First-principles data

Calculations on an isolated slab with 8 metal-atom layers built from bulk P42/nmc ZrO2 in the (100) orientation (indexed on a 3.6 × 3.6 × 5.2 Å cell, with 1 × (O replaced by 2 F) on each face per 37 Å² cell) with r²SCAN on r²SCAN+rVV10 geometries (remark: not checked against measurements) yield an E(parent bulk) − E(monoclinic P21/c bulk) of 79.8 meV per cation.
With LDA on r²SCAN+rVV10 geometries, we obtain for a free-standing (111) slab of polar orthorhombic (Pca21) HfO2 with 8 cation layers (polar axis c, in-plane lattice relaxed, with areas as cut, bare) (remark: not checked against measurements) an E(parent bulk) − E(monoclinic P21/c bulk) of 48.6 meV per cation and a vacuum level of the positively polarized surface relative to the negatively polarized surface of -3.46 eV.